Simulation summary

ωB97X-D3(BJ) gives gaseous GaH(OH2)⁻ (doublet, in loosely held pieces, anion of: aquahydridogallium) a d_min(Ga–H) of 1.736 Å and a Ga–O distance of 3.602 Å.

ωB97X-D3(BJ) gives gaseous GaH2(NH3)⁻ (singlet, in loosely held pieces, anion of: amminedihydridogallium) a d_min(Ga–H) of 1.711 Å and a Ga–N distance of 3.130 Å.

ωB97X-D3(BJ) predicts that gaseous GaH3(OH2)⁻ (doublet, in loosely held pieces, anion of: aquatrihydridogallium) has a d_min(Ga–H) of 1.611 Å and a Ga–O distance of 3.519 Å.

PBE0-D3(BJ) predicts that gaseous [GaH2(vinyl)]2 has a shortest center-to-ligand Ga-H distance of 1.542 Å, a r_max(Ga–H), central atom to ligand of 1.747 Å, a r(Ga-C) between the central atom and the ligand of 1.933 Å, a q(Ga) of the central atom, IAO of 0.52 e, a q_Bader(Ga), central atom of 1.23 e and an internuclear distance between the central atoms of 2.580 Å.

ωB97X-D3(BJ) predicts that gaseous GaH2(OiPr)⁻ (doublet, anion of: dihydrido(isopropoxo)gallium) has a shortest central atom–ligand distance d(Ga–H) of 1.617 Å, a longest Ga–H distance from the central atom to a ligand of 1.630 Å, a Ga–O distance of 1.895 Å, a ∠H–Ga–H of 115 degrees and a H–Ga–O angle of 106 degrees.